compound  space group  case  functional  result
HfMoO4  C2/m, #12  absolute temperature 300 K  r²SCAN+U  median group velocity v_g of the heat carriers in the most thermally resistive direction 2.7 km s⁻¹; κ-weighted median phonon lifetime for transport along the least conductive direction 19 ps
2H-MoSeS  P63mc  at 300 K  r²SCAN+rVV10  median v_g (heat carriers, highest-κ direction) 2.7 km s⁻¹; median τ_ph (heat carriers, highest-κ direction) 35 ps
Ca2Sc2Si2O  I4/mmm, #139  absolute temperature 600 K  r2SCAN  median v_g (heat carriers, highest-κ direction) 3.3 km s⁻¹; median τ_ph (heat carriers, highest-κ direction) 4.2 ps
HoSeF  Pnma, #62  absolute temperature 300 K  r2SCAN  median group velocity v_g of the heat carriers in the most thermally resistive direction 1.4 km s⁻¹; κ-weighted median phonon lifetime for transport along the least conductive direction 15 ps
MgHgSe2  Pmn21  at 300 K  r²SCAN+rVV10  median v_g (heat carriers, highest-κ direction) 1.5 km s⁻¹; median τ_ph (heat carriers, highest-κ direction) 4.1 ps
GaSnON  Pca2_1, #29  absolute temperature 600 K  r²SCAN+rVV10  median group velocity v_g of the heat carriers in the most thermally resistive direction 1.6 km s⁻¹; κ-weighted median phonon lifetime for transport along the least conductive direction 98 ps
GaGeSe  R-3m  at 600 K  r²SCAN+rVV10  median v_g (heat carriers, highest-κ direction) 1.7 km s⁻¹; median τ_ph (heat carriers, highest-κ direction) 19 ps
Lu(OH)2Cl  Pnma, #62  absolute temperature 300 K  r²SCAN+rVV10  median group velocity v_g of the heat carriers in the most thermally resistive direction 1.8 km s⁻¹; κ-weighted median phonon lifetime for transport along the least conductive direction 40 ps
RbGdO2  R-3m, #166  absolute temperature 600 K  r2SCAN  median v_g (heat carriers, highest-κ direction) 2.0 km s⁻¹; median τ_ph (heat carriers, highest-κ direction) 3.1 ps
AgAsSeO6  P312, #149  absolute temperature 600 K  r2SCAN  median v_g (heat carriers, highest-κ direction) 2.5 km s⁻¹; median τ_ph (heat carriers, highest-κ direction) 1.0 ps
BiCuP2Se6  R-3, #148  absolute temperature 300 K  r²SCAN+rVV10  median group velocity v_g of the heat carriers in the most thermally resistive direction 1.3 km s⁻¹; κ-weighted median phonon lifetime for transport along the least conductive direction 27 ps
LaAcO2Te  I4mm, #107  absolute temperature 600 K  r2SCAN  median v_g (heat carriers, highest-κ direction) 1.6 km s⁻¹; median τ_ph (heat carriers, highest-κ direction) 5.4 ps
post-perovskite CaSnO3  -  absolute temperature 600 K  r2SCAN  median v_g (heat carriers, highest-κ direction) 3.5 km s⁻¹; median τ_ph (heat carriers, highest-κ direction) 2.2 ps
Ga3PSe3  Pmn21  at 600 K  r2SCAN  median v_g (heat carriers, highest-κ direction) 1.6 km s⁻¹; median τ_ph (heat carriers, highest-κ direction) 10 ps
KCrO2  R-3m, #166  absolute temperature 600 K  r²SCAN+U  median group velocity v_g of the heat carriers in the most thermally resistive direction 3.0 km s⁻¹; κ-weighted median phonon lifetime for transport along the least conductive direction 5.0 ps
KV5S8  Cm  at 600 K  r2SCAN  median v_g (heat carriers, highest-κ direction) 2.2 km s⁻¹; median τ_ph (heat carriers, highest-κ direction) 2.7 ps
Ba2Bi2O2Te3  C2/m  at 600 K  r²SCAN+rVV10  median group velocity v_g of the heat carriers in the most thermally resistive direction 0.99 km s⁻¹; κ-weighted median phonon lifetime for transport along the least conductive direction 7.9 ps
Sr4N2Se  Cmcm, #63  absolute temperature 300 K  r2SCAN  median group velocity v_g of the heat carriers in the most thermally resistive direction 1.5 km s⁻¹; κ-weighted median phonon lifetime for transport along the least conductive direction 3.7 ps
Ba2SrAl2As4  C2/m, #12  absolute temperature 600 K  r²SCAN+rVV10  median group velocity v_g of the heat carriers in the most thermally resistive direction 1.5 km s⁻¹; κ-weighted median phonon lifetime for transport along the least conductive direction 7.2 ps
La3AsO3  C2/m, #12  absolute temperature 600 K  r2SCAN  median group velocity v_g of the heat carriers in the most thermally resistive direction 1.5 km s⁻¹; κ-weighted median phonon lifetime for transport along the least conductive direction 4.4 ps
Hg2WO4  C2/c  at 600 K  r²SCAN+rVV10  median v_g (heat carriers, highest-κ direction) 1.8 km s⁻¹; median τ_ph (heat carriers, highest-κ direction) 6.1 ps
Mg2HgCdS4  I-42m  at 300 K  r2SCAN  median group velocity v_g of the heat carriers in the most thermally resistive direction 1.5 km s⁻¹; κ-weighted median phonon lifetime for transport along the least conductive direction 69 ps
RbCuO2  Cmcm, #63  absolute temperature 300 K  r2SCAN  median group velocity v_g of the heat carriers in the most thermally resistive direction 1.3 km s⁻¹; κ-weighted median phonon lifetime for transport along the least conductive direction 16 ps
CsFe2S3  Cmcm, #63  absolute temperature 600 K  r²SCAN+rVV10  median v_g (heat carriers, highest-κ direction) 2.2 km s⁻¹; median τ_ph (heat carriers, highest-κ direction) 2.0 ps